Simulation summary

When TiVPt₂ (space group P4/mmm, #123) is calculated with DFT-r2SCAN, the cell volume per atom is 14.9 Å^3/atom.

We ran r2SCAN+U on NaCeCu₂F₈ (space group I422, #97) and found that its average atomic basin volume of sodium from Bader analysis is 8.2 Å3, its average atomic basin volume of cerium from Bader analysis is 16.4 Å3, its average atomic basin volume of copper from Bader analysis is 10.5 Å3 and its average atomic basin volume of fluorine from Bader analysis is 13.8 Å3.